Computed values

- zinc-blende GaAs in F-43m, #216, substitutional W on the Ga site, charge 0, spin 1/2, about D2d symmetry, nucleus: As with 4 Ga at 2.45 to 2.46 Å, 6.17 Å from the atom with the most spin, mean of 4 alike: PBEsol on HSE06 geometries (remark: the ground state is unsure) ⁷⁵As nuclear quadrupole coupling constant 7.04 MHz, spin-up minus spin-down electron count in the atom's Voronoi cell 0.006 electrons